{"compound": "CuGaMg4", "space_group": "I422, no. 97", "method": "DFT-LDA", "E_form [eV/atom]": -0.1}
{"compound": "In2N3P2Sc3", "space_group": "C2/m, no. 12", "method": "GGA-PBEsol", "E_form [eV/atom]": -0.8}
{"compound": "double perovskite Ba2LuO6Sb", "method": "r²SCAN+D3(BJ)", "E_form [eV/atom]": -3.0}
{"compound": "As2GaIn3PSb", "space_group": "Cm, no. 8", "method": "DFT-LDA", "remark": "doubtful: it includes the strain energy of another functional's geometry", "E_form [eV/atom]": -0.1}
{"compound": "Al3As7Ga2In2", "space_group": "R3m, no. 160", "method": "r²SCAN+rVV10", "remark": "doubtful: it includes the strain energy of another functional's geometry", "E_form [eV/atom]": -0.5}
{"compound": "SrPbTe2", "space_group": "R-3m", "method": "MACE-MPA-0 (machine-learned potential)", "E_form [eV/atom]": -1.1}
{"compound": "TaNbMo", "space_group": "I4/mmm", "method": "SevenNet-0 (machine-learned potential)", "E_form [eV/atom]": -0.2}
{"compound": "InLaSiZn2", "space_group": "I4mm, no. 107", "method": "optB88-vdW", "E_form [eV/atom]": -0.4}